First-principles data

HSE06 run on monoclinic ZrO2 (space group P21/c), Si on Zr's site next to Ti on Zr's site, charge +1, spin 1/2, about C1 symmetry, nucleus: Zr with 7 O at 2.04 to 2.27 Å, 2.24 Å from the atom with the most spin (remark: a lower, rearranged state exists; the isotropic part is numerically unsure by about 3 MHz; the isotropic part lacks core polarization) finished: isotropic ⁹¹Zr hyperfine coupling a = 6.11 MHz
DD-PBE0 on HSE06 geometries run on Hf1 O4 Zr1 (space group Pc), Sc–H complex (Sc_Hf–H_i), polar orthorhombic phase, Hf and Zr in alternate (001) planes, charge -1, spin 1/2, about C1 symmetry, nucleus: Zr with 7 O at 2.04 to 2.29 Å, 3.55 Å from the atom with the most spin (remark: hardly checked against measurements for such a metal; this charge is never the stable one; much of the isotropic part may be the PAW potential's error; the isotropic part is numerically unsure by about 3 MHz; the orbital term is left out, and may be large; the isotropic part lacks core polarization) finished: isotropic ⁹¹Zr hyperfine coupling a = -10.3 MHz